Simulation summary

| Formula | Space group | System | Functional | Theoretical E_LUMO − E_HOMO [eV] | net spin magnetic moment per cell [μB] | Maximum local spin moment [μB] |
|---|---|---|---|---|---|---|
| magnesium chromium telluride MgCr2Te4 | Fd-3m | neutral point defect Cu_i, periodic cell with 28 atoms | r²SCANh | 0.000 | 25 | 3.534 |